Computed values

Within B3LYP-D4/C-PCM with 12 explicit outer waters, aqueous [Co(C3H2O4)(OH)(H2O)3]⁻ (octahedral, quartet, ligand bound by 2 carboxyl O; ligand, in any protonation state: malonate) is found to have a mean bond length from Co to the ligand's carboxyl O of 2.141 Å, a mean bond length from Co to hydroxide of 2.010 Å, a mean bond length from Co to water of 2.195 Å, a number of hydrogen bonds donated to the outer waters of 7 and a number of hydrogen bonds accepted from the outer waters of 9. [Co(C₂H₄NO₂)(OH)(H₂O)₃] (solvent: water) (octahedral, quartet, ligand bound by 1 amine N and 1 carboxyl O; ligand, in any protonation state: glycinate) was studied in B3LYP-D4/C-PCM with 12 explicit outer waters, where its mean bond length from Co to the ligand's carboxyl O equals 2.105 Å, its mean bond length from Co to the ligand's amine N equals 2.162 Å, its mean bond length from Co to hydroxide equals 2.018 Å, its mean bond length from Co to water equals 2.202 Å, its number of hydrogen bonds donated to the outer waters equals 7 and its number of hydrogen bonds accepted from the outer waters equals 5. Co(C₅H₈NO₂)(H₂O)₄⁺ (aq) (octahedral, quartet, ligand bound by 1 amine N and 1 carboxyl O; ligand, in any protonation state: L-prolinate) was studied in B3LYP-D4/C-PCM with 12 explicit outer waters, where its mean bond length from Co to the ligand's carboxyl O equals 2.076 Å, its mean bond length from Co to the ligand's amine N equals 2.139 Å, its mean bond length from Co to water equals 2.160 Å, its number of hydrogen bonds donated to the outer waters equals 8 and its number of hydrogen bonds accepted from the outer waters equals 6. [Co(C₂H₂O₂S)(H₂O)₄] (solvent: water) (octahedral, quartet, ligand bound by 1 carboxyl O and 1 thiol S; ligand, in any protonation state: thioglycolate) was studied in B3LYP-D4/C-PCM with 12 explicit outer waters, where its mean bond length from Co to the ligand's carboxyl O equals 2.048 Å, its mean bond length from Co to the ligand's thiol S equals 2.437 Å, its mean bond length from Co to water equals 2.178 Å, its number of hydrogen bonds donated to the outer waters equals 8 and its number of hydrogen bonds accepted from the outer waters equals 6. Within B3LYP-D4/C-PCM with 12 explicit outer waters, Co(C₂H₃O₃)(H₂O)₄⁺ (aq) (octahedral, quartet, ligand bound by 1 alcohol OH and 1 carboxyl O, protonated at coordinated alcohol O; ligand, in any protonation state: glycolate) is found to have a mean bond length from Co to the ligand's carboxyl O of 2.090 Å, a mean bond length from Co to the ligand's alcohol OH of 2.139 Å, a mean bond length from Co to water of 2.138 Å, a number of hydrogen bonds donated to the outer waters of 9 and a number of hydrogen bonds accepted from the outer waters of 5. [Co(C₆H₅O₇)(OH)(H₂O)₂]²⁻ in aqueous solution (octahedral, quartet, ligand bound by 1 alcohol OH and 2 carboxyl O, protonated at coordinated alcohol O; ligand, in any protonation state: citrate) was studied in B3LYP-D4/C-PCM with 12 explicit outer waters, where its mean bond length from Co to the ligand's carboxyl O equals 2.122 Å, its mean bond length from Co to the ligand's alcohol OH equals 2.170 Å, its mean bond length from Co to hydroxide equals 2.001 Å, its mean bond length from Co to water equals 2.188 Å, its number of hydrogen bonds donated to the outer waters equals 4 and its number of hydrogen bonds accepted from the outer waters equals 11. the dication [Co(C₂H₄NO₂)(H₂O)₄]²⁺ in water (octahedral, singlet, ligand bound by 1 amine N and 1 carboxyl O; ligand, in any protonation state: glycinate) was studied in B3LYP-D4/C-PCM with 12 explicit outer waters, where its mean bond length from Co to the ligand's carboxyl O equals 1.878 Å, its mean bond length from Co to the ligand's amine N equals 1.925 Å, its mean bond length from Co to water equals 1.935 Å, its number of hydrogen bonds donated to the outer waters equals 9 and its number of hydrogen bonds accepted from the outer waters equals 2.